Calculations on VZrS3Te (P3m1) with rVV10 yield an average volume per atom of 22.9 A^3/atom.